## PtHf6Se2 [P-62m, hexagonal], (10-10)-oriented surface, 6.4 Å thick film
SCAN+rVV10 results
work function Φ: 3.89 eV